Compound & Symmetry & Case & Method & Remark & Result \\
\hline
Ni-Ru compound NiRu2 & P-3m1 & - & optB88-vdW & - & calculated Eg 0.00 eV \\
TlSnCl3 & R-3 & - & rVV10 & - & min. optical phonon freq. at Γ (imag. as negative) 34.87 cm-1 \\
TiNH & F-43m & - & AM05 & - & cell volume per atom 8.3 A^3/atom \\
lithium nitride Li3N & Pm-3m & -1.5% strain applied along the [001] axis & PBEsol & - & calculated direct band gap 1.671 eV \\
Rb2CaThO4 & P2/m & - & r2SCAN & - & formation energy per atom -2.85 eV/atom \\
Ti-Mo-Al compound Ti5Mo4Al & P4/mmm & - & SCAN+rVV10 & doubtful: it includes the strain energy of another functional's geometry & formation energy per atom -0.16 eV/atom \\
Mo-Cu-Pt compound Mo4CuPt3 & Amm2 & - & HSE03+SOC & - & electronic DOS in a window of about ±0.2 eV centered on the Fermi energy 0.489 states/eV per atom \\
cesium potassium sodium antimonide CsKNaSb & P-3m1 & -4.5% strain along [11-20], no Poisson relaxation & PET-OMat-S (machine-learned potential) & without LO-TO splitting & maximum zone-center phonon frequency (no LO-TO splitting) 164 cm-1 \\
ordered Mg0.375Hg0.625S0.625Te0.375 & P3m1 & - & WC & - & calculated Eg 0.00 eV \\
Pt-Rh-Al compound PtRhAl2 & Fm-3m & - & PBEsol & - & min. optical phonon freq. at Γ (imag. as negative) 126.0 cm-1 \\
yttrium sulfide Y2S & P4/nmm & - & r2SCAN & - & out-of-plane (c-axis) ρλ product 26.04 10⁻¹⁶ Ω m² \\
beta-ZrBaF6 & - & - & DD-RSH-CAM & - & calculated Eg 12.56 eV \\
ordered Mg0.5Hg0.5SnAs1.5P0.5 & P1 & +1.5% biaxial strain parallel to (001) & r2SCAN & without LO-TO splitting & maximum zone-center phonon frequency (no LO-TO splitting) 334 cm-1 \\
Mg6Zn3Cd & Cm & - & PBEsol & doubtful: it relaxed to a cell whose proportions differ from the given one's by over 8% & cell volume per atom 19.8 A^3/atom \\
Mn-Ga-In compound MnGa2In6 & P-62m & - & PBEsol+SOC & - & electronic DOS in a window of about ±0.2 eV centered on the Fermi energy 0.609 states/eV per atom; largest atomic spin magnetic moment 3.503 μB; largest orbital moment magnitude on any atom 0.022 μB \\
SrCsCO3F & P-6m2 & +1.5% biaxial strain parallel to (11-20) & r²SCAN+D3(BJ)-ATM & - & calculated Eg 4.85 eV \\